DFT results

Compound, Symmetry, Theory, Result
RhCuSb6, C2/m, r2SCAN+rVV10, per-atom electron population of the occupied Sb(5p) states 3.3; normalized first moment of the occupied Sb 5p projected density of states about EF -3.44 eV
C7H17NaO10, P21, r2SCAN+rVV10, per-atom electron population of the occupied H(1s) states 0.5; barycentre of the filled part of the H 1s band referenced to the valence band edge Ev -5.60 eV; per-atom electron population of the occupied C(2p) states 2.4; barycentre of the filled part of the C 2p band referenced to the valence band edge Ev -5.10 eV; per-atom electron population of the occupied O(2p) states 4.8; barycentre of the filled part of the O 2p band referenced to the valence band edge Ev -3.45 eV
Ir2PdS4, Pnma, r²SCAN, per-atom electron population of the occupied Pd(4d) states 8.9; barycentre of the filled part of the Pd 4d band referenced to the valence band edge Ev -2.76 eV; per-atom electron population of the occupied Ir(5d) states 7.6; barycentre of the filled part of the Ir 5d band referenced to the valence band edge Ev -2.91 eV; per-atom electron population of the occupied S(3p) states 4.4; barycentre of the filled part of the S 3p band referenced to the valence band edge Ev -4.40 eV
Tc2Eu2O7 pyrochlore, -, r²SCAN, per-atom electron population of the occupied Eu(5d) states 1.0; normalized first moment of the occupied Eu 5d projected density of states about EF -4.38 eV; per-atom electron population of the occupied Eu(4f) states 6.4; normalized first moment of the occupied Eu 4f projected density of states about EF -1.13 eV; per-atom electron population of the occupied Tc(4d) states 4.7; normalized first moment of the occupied Tc 4d projected density of states about EF -3.86 eV
AlCo5Zr2B2, P4/mbm, r²SCAN, per-atom electron population of the occupied Zr(4d) states 3.1; normalized first moment of the occupied Zr 4d projected density of states about EF -3.17 eV; per-atom electron population of the occupied Co(3d) states 7.9; normalized first moment of the occupied Co 3d projected density of states about EF -2.34 eV; per-atom electron population of the occupied Al(3p) states 2.5; normalized first moment of the occupied Al 3p projected density of states about EF -3.56 eV
Pd2Hf3Si3, Cmcm, r²SCAN, per-atom electron population of the occupied Hf(5d) states 3.1; normalized first moment of the occupied Hf 5d projected density of states about EF -2.52 eV; per-atom electron population of the occupied Pd(4d) states 9.2; normalized first moment of the occupied Pd 4d projected density of states about EF -4.45 eV; per-atom electron population of the occupied Si(3p) states 3.0; normalized first moment of the occupied Si 3p projected density of states about EF -3.87 eV
Zn3MgBa2, Cmcm, r²SCAN, per-atom electron population of the occupied Ba(5p) states 6.0; normalized first moment of the occupied Ba 5p projected density of states about EF -14.15 eV; per-atom electron population of the occupied Zn(3d) states 10; normalized first moment of the occupied Zn 3d projected density of states about EF -7.26 eV
CrRu2Ge, P4/mmm, r²SCAN, per-atom electron population of the occupied Ge(4p) states 2.7; normalized first moment of the occupied Ge 4p projected density of states about EF -4.61 eV
AlZnZr4N2, P-6m2, r²SCAN, per-atom electron population of the occupied N(2p) states 4.0; normalized first moment of the occupied N 2p projected density of states about EF -5.21 eV
CeSe2Br2, C2/m, r2SCAN+rVV10, per-atom electron population of the occupied Ce(5d) states 2.1; per-atom electron population of the occupied Ce(4f) states 1.0; barycentre of the filled part of the Ce 4f band referenced to the valence band edge Ev -0.98 eV; per-atom electron population of the occupied Se(4p) states 4.1; barycentre of the filled part of the Se 4p band referenced to the valence band edge Ev -2.35 eV; per-atom electron population of the occupied Br(4p) states 5.2
CeSrO2I, Cmcm, r2SCAN+U, per-atom electron population of the occupied I(5p) states 5.6; barycentre of the filled part of the I 5p band referenced to the valence band edge Ev -4.38 eV
CaSrSe2, P6_3/mmc, r2SCAN+rVV10, per-atom electron population of the occupied Se(4p) states 5.4; barycentre of the filled part of the Se 4p band referenced to the valence band edge Ev -1.54 eV